First-principles data

With DFT (PBEsol), we obtain for Si substituting for B in a sheet of BN (biaxial ε∥ = +1.6%, doping level 1 in 16) a substitution energy of 2.79 eV.
With PBE+D3, we obtain for Pb substituting for In (next to 3 As and 1 P) in CuPt-ordered InP0.5As0.5 (R3m, No. 160) (1 out of 14) (remark: doubtful: it includes the strain energy of another functional's geometry) a substitution energy of 0.88 eV.
With r²SCAN+D3(BJ), we obtain for I substituting for Se (site 5 of 7) in ordered AlSe0.875S0.125 (Pm, No. 6) (1 out of 14) a substitution energy of 1.51 eV.
Calculations on Sb substituting for As (next to 3 Hf and 6 Ru) in Hf3Ru3As2P (P3) (1 in 6) with DFT (PBEsol) yield a substitution energy of 1.15 eV.
With optB88-vdW, we obtain for Cl substituting for N in anti-NiAs-type NbN (1 out of 18) (remark: doubtful: it includes the strain energy of another functional's geometry) a substitution energy of 5.56 eV.
Calculations on Pd substituting for Ru in RuNiSi2 (P4/mmm, No. 123) (1 out of 8) with DFT (PBEsol) yield a substitution energy of 1.14 eV.
With DFT (PBE), we obtain for In substituting for Sn in CdSnP2 (R3m) (1 in 7) a substitution energy of -0.25 eV.
Calculations on Te substituting for Se (next to 4 Hg) in HgZn2S2Se (P3m1) (1 in 6) with r2SCAN meta-GGA (remark: doubtful: it includes the strain energy of another functional's geometry) yield a substitution energy of 0.42 eV.
Calculations on Cl substituting for N (site 3 of 3) in Zr6CN3 (R3) (1 in 12) with r2SCAN meta-GGA yield a substitution energy of 2.22 eV.
Calculations on Al substituting for Si in E-phase TiNiSi (1 out of 8) with MACE-MPA-0 (machine-learned potential) yield a substitution energy of 1.36 eV.
With MACE-MPA-0+D3(BJ) (machine-learned potential), we obtain for Sn substituting for Al in ZnAl2O4 (I41/amd, No. 141) (1 out of 8) a substitution energy of 4.76 eV.
Calculations on Cl substituting for S in herzenbergite (SnS) ((100)-oriented, in-plane biaxial strain of +2.4%, 1 of 16 sites doped) with PET-OMat-S (machine-learned potential) (remark: doubtful: it includes the strain energy of another functional's geometry) yield a substitution energy of -0.47 eV.
With DFT-LDA, we obtain for Cd substituting for Sn in Ni4AuCuSn2 (R-3m, No. 166) (1 out of 8) (remark: doubtful: it includes the strain energy of another functional's geometry) a substitution energy of 0.64 eV.
Calculations on Al substituting for Si (site 2 of 3) in ordered Ge1.5Si1.5N4 (Pm, No. 6) (1 out of 6) with SevenNet-l3i5 (machine-learned potential) yield a substitution energy of 1.03 eV.
Calculations on B substituting for C (next to 3 Hf and 3 W) in Hf3WAl2C2 (P3m1, No. 156) (1 out of 8) with PET-OMat-S (machine-learned potential) yield a substitution energy of 0.28 eV.
Calculations on Sb substituting for Se in SnGe2SeTe2 (P3m1, No. 156) (1 out of 4) with DFT (PBEsol) yield a substitution energy of 1.01 eV.
Calculations on Na substituting for Rb in rocksalt RbH (1 out of 27) with DFT (PBEsol) (remark: doubtful) yield a substitution energy of 0.36 eV.
Calculations on F substituting for N (site 4 of 4) in TaNb5N6 (Pmm2, No. 25) (1 out of 12) with DFT-LDA (remark: doubtful: it includes the strain energy of another functional's geometry) yield a substitution energy of 2.26 eV.
With SevenNet-l3i5 (machine-learned potential), we obtain for Hf substituting for Nb in NbW2CN2 (P3m1, No. 156) (1 out of 4) a substitution energy of -0.82 eV.
With PET-OMAD-S (machine-learned potential), we obtain for P substituting for Se in ordered PtSSe0.5Te0.5 (P3m1, No. 156) (1 out of 4) (remark: doubtful: it includes the strain energy of another functional's geometry) a substitution energy of 0.23 eV.
Calculations on Ge substituting for Si in Li2Si (R-3m, No. 166) (1 out of 8) with DFT (PBE) (remark: doubtful: it includes the strain energy of another functional's geometry) yield a substitution energy of -0.31 eV.
With MACE-MPA-0 (machine-learned potential), we obtain for P substituting for N (next to 1 Hf and 5 Ti) in TiHfCN (P4mm, No. 99) (1 out of 8) a substitution energy of 2.84 eV.
With DFT (PBEsol), we obtain for Zr substituting for Sc in B2 ScAl (1 out of 16) a substitution energy of 0.28 eV.
Calculations on Co substituting for Cu (site 3 of 3) in η2-AlCu (1 out of 15) with DFT (PBE) (remark: doubtful: it includes the strain energy of another functional's geometry) yield a substitution energy of -0.69 eV.